Compound, Case, Theory, Remark, C_Q(¹¹⁵In) [MHz], Electric-field-gradient (EFG) asymmetry η
glassy InGaZnO4, "In atom (with a share of the trapped electrons; neighbours O at 2.08, 2.10 and 2.36 Å; nearest metal Zn at 2.93 Å; 3.27 Å from the defect) at an O vacancy holding one H (charge -1; as H on metal; the missing O was bonded to 2 In, 1 Ga and 1 Zn; nearest metals Zn at 1.6 Å, Ga at 2.2 Å, In at 2.4 Å, Ga at 3.1 Å and In at 3.3 Å)", LAK on r2SCAN geometries, "such values missed their lab check, which had only other elements; a learned potential made the glass; metals trap two of the electrons, and in HSE06 such forms are almost never as stable as charge +1", 468, 0.43